DFT results

optB88-vdW gives tetragonal CoV7 (#139) a volume per atom of 12.8 Å3/atom.

HSE predicts that Mn3FeB3C (Pm) (+1.6% biaxial strain in the (001) plane) (remark: doubtful: it relaxed to a cell whose proportions differ from the given one's by over 8%) has a density of states within about 0.2 eV of the Fermi energy of 0.224 states/eV per atom, a spin polarisation in the vicinity of the Fermi level of -13.65 %, a maximum local spin moment of 3.484 μ_B, a total energy per atom referenced to zero strain of 5.455 meV atom⁻¹ and a mean in-plane stress σ∥ (positive = tensile) of 6.097 GPa.

r²SCAN gives trigonal Co4Fe3Pd3 (#156) a formation energy per atom of 0.07 eV/atom.

TASK gives hexagonal SeTe2 (#186) (uniaxially strained by +1.5% along [0001]) a theoretical Eg of 1.03 eV.

non-SCC DFTB+LJ (tight binding) predicts that orthorhombic C4H12Si (#62) (at a pressure of 8 GPa) has an electron band mass of 4.36 mₑ.

GW (G₀W₀@r²SCAN) gives monoclinic F2H2Sn (#15) a theoretical Eg^dir of 8.517 eV.

GW (G₀W₀@PBEsol) predicts that Al2Ti2O7 (C2/m) has a theoretical Eg of 5.28 eV.

PET-OMAD-S (machine-learned potential) predicts that Cs2Zn2SbP (Pmma) has a volume per atom of 31.3 Å3/atom.

MACE-MPA-0 (machine-learned potential) predicts that tetragonal Fe6Mn2PdPt (#99) has a formation energy per atom of 0.02 eV/atom.

r²SCAN gives trigonal IrLaO6Sb (#149) (-4.5% isotropic strain within the (0001) plane) a unit-cell parameter a of 5.065 Å, a lattice parameter c of 5.467 Å, a ρ_calc of 7.503 g cm⁻³, a mean distance to the closest neighbouring atom of 2.030 Å, a shortest bond length from Sb to its first coordination sphere of 1.979 Å and a longest center-to-vertex distance in the Sb coordination polyhedron of 1.979 Å.

r²SCAN predicts that orthorhombic Co3Ni2Ru3 (#71) (in the unit cell of Fe3Co3Ni2) has a magnetic moment of 1.37 μB per atom.

GGA-PBEsol gives cubic calcium indate (CaIn2O4) (#227) a volume per atom of 14.1 Å3/atom.